Q: What does r2SCAN+rVV10 give for the band of the antisymmetric C-H stretch of CH3 bonded to N (the lower in wavenumber of 2 such; 7 modes per cell) at the reacting site after the step O-H* + Mo(NMe2)4 → O-Mo(NMe2)3* + HNMe2 on (101)-oriented alpha-cristobalite SiO2 with 4.9 Q3 Si-OH surface sites per nm² (1.6 nm² supercell) (remark: such values missed their lab check in r2SCAN+rVV10; the product may have lower forms)?
A: The intensity-weighted band center in the harmonic approximation is 3019 1/cm, the 0→1 transition wavenumber (Morse oscillator estimate) is 2869 1/cm and the vibrational wavenumber in the harmonic approximation with hydrogen exchanged for deuterium is 2237 1/cm.